DFT results

crystal; symmetry; functional; result
Ca3LaSb3; P213; r²SCAN+rVV10; occupied Sb 5p band center relative to the valence band maximum -1.72 eV
LiH2At; Cmcm; r²SCAN+rVV10; "main component V_zz of the EFG tensor at Li 0.037 ×10²¹ V/m²; EFG asymmetry parameter η at the Li site 0.27; magnitude of the Li quadrupole coupling constant 0.036 MHz; frequency of the uppermost Li NQR line 0.018 MHz; main component V_zz of the EFG tensor at H 3.23 ×10²¹ V/m²; EFG asymmetry parameter η at the H site 0.01"
La3SbAsO; P2_1/m, no. 11; r²SCAN+rVV10; "2p-projected electron count per O site in the occupied bands 4.7; oxygen 2p band centre (filled states only, Fermi level at zero) -5.05 eV"
TlNdSe2; R-3m, no. 166; r²SCAN+rVV10 shifted to the HSE06 gap; "long-wavelength index of refraction 2.75; ion-clamped dielectric constant 7.57; index of refraction at 589 nm 3.04; zero-frequency electronic birefringence Δn(0) 0.040; Δn at 589 nm 0.054; direct optical absorption onset E_onset at 1 μm⁻¹ 2.55 eV"
Rb2CuIrCl6; P-3m1; r²SCAN+rVV10 shifted to the HSE06 gap; "ordinary refractive index at 589 nm 1.90; refractive index n in the crystallographic c direction at λ = 589 nm 2.07"
BaPdScTe3; P2_1/m, no. 11; r²SCAN+rVV10; resistivity × MFP, worst axis 203 ×10⁻¹⁶ Ω m²
Y2RuGeSi; C2/m; r²SCAN; "elastic modulus c11 169 GPa; elastic modulus c12 75.1 GPa; elastic modulus c13 49.7 GPa; elastic modulus c22 189 GPa; elastic modulus c23 69.9 GPa; elastic modulus c33 202 GPa"
BaSrZnN2; I4mm, no. 107; r²SCAN; "in-plane (ab) electron effective mass 1.3 mₑ; electron effective mass along [001] 0.38 mₑ"
LaRhAl; Pbcm, no. 57; r²SCAN; "3p-projected electron count per Al site in the occupied bands 2.0; aluminum 3p band centre (filled states only, Fermi level at zero) -2.75 eV"
InSI; P2_1/c, no. 14; r²SCAN+rVV10 shifted to the HSE06 gap; "direct optical absorption onset E_onset at 1 μm⁻¹ 2.94 eV; computed onset energy in excess of the band gap E_g 0.03 eV; direct optical absorption onset E_onset at 10 μm⁻¹ 3.45 eV; optical absorption coefficient for vertical transitions at a wavelength of 589 nm 0.00 per μm; ideal solar cell efficiency for a 0.5 μm thick absorber with direct absorption only 5.3 %"
Cd2OS; I-42d, no. 122; r²SCAN shifted to the HSE06 gap; "ordinary refractive index at 589 nm 2.46; refractive index n in the crystallographic c direction at λ = 589 nm 2.37"
La6RhZn5; Immm, no. 71; r²SCAN; resistivity × MFP, worst axis 25.6 ×10⁻¹⁶ Ω m²
La8Ag2Al; C2/m; r²SCAN; "width of the hyperbolic frequency range 0.00 eV; ⟨ε_2^inter⟩ (800–2500 nm) 51"
V13Pd3; Amm2, no. 38; r²SCAN; "V–V nearest-neighbor distance 2.48 angstrom; shortest V–Pd bond length 2.56 angstrom"
Rb2AuCl; Cmcm, no. 63; r²SCAN+rVV10; average electron effective mass 0.57 mₑ
VS2; P6_3/mmc, no. 194; r²SCAN + spin-orbit coupling; "magnetic anisotropy energy density -0.26 MJ/m³; E_MAE -0.084 meV per magnetic atom; spin-only magnetisation 0.20 T"